{"formula": "Y3GaS2", "sg": "Immm", "case": "(010) surface", "xc": "r2SCAN", "surface energy [J/m2]": 0.8}
{"formula": "Sc8Se3S4", "sg": "C2/m", "case": "(001) surface", "xc": "r2SCAN", "surface energy [J/m2]": 0.6}
{"formula": "Na3InS3", "sg": "C2/c", "case": "(001) surface", "xc": "r2SCAN", "surface energy [J/m2]": 0.3}
{"formula": "cubic ordered Mg0.125Cd0.875Te(100) slab", "sg": "F-43m, #216", "xc": "r²SCAN+rVV10", "surface energy [J/m2]": 0.5}